Calculated properties

r²SCAN run on Mg2CdZnS4 (No. 121), at 300 K finished: lattice thermal conductivity = 10 W/(m K), isotopically pure lattice thermal conductivity = 10 W/(m K), lattice thermal conductivity in 100 nm grains = 4.6 W/(m K), lattice thermal diffusivity = 6.1 mm²/s, isochoric heat capacity = 1.65 MJ/(m³ K), heat capacity weighted anharmonic linewidth percent of frequency = 1.2
r²SCAN run on aluminum monophosphide (AlP) (No. 136), at 600 K finished: lattice thermal conductivity (a) = 19 W/(m K), lattice thermal conductivity (b) = 19 W/(m K), lattice thermal conductivity (c) = 29 W/(m K)
r2SCAN+U run on NiScF6 (No. 148), at 600 K finished: lattice thermal conductivity = 3.0 W/(m K), isotopically pure lattice thermal conductivity = 3.0 W/(m K), lattice thermal conductivity in 100 nm grains = 2.8 W/(m K), lattice thermal diffusivity = 1.0 mm²/s, isochoric heat capacity = 3.03 MJ/(m³ K), heat capacity weighted anharmonic linewidth percent of frequency = 7.0
r²SCAN run on BiCu2O2(PO4) (Pnma), at 300 K finished: lattice thermal conductivity = 2.7 W/(m K), isotopically pure lattice thermal conductivity = 2.7 W/(m K), lattice thermal conductivity in 100 nm grains = 2.2 W/(m K), lattice thermal diffusivity = 1.1 mm²/s, isochoric heat capacity = 2.55 MJ/(m³ K), heat capacity weighted anharmonic linewidth percent of frequency = 2.2